Computed values

compound & space group & system & functional & density of states within about 0.2 eV of the Fermi level [states/eV per atom] \\
\hline
orthorhombic PdNiGeSi & #25 & (110) surface, 4.6 Å thick & PBEsol & 0.301 \\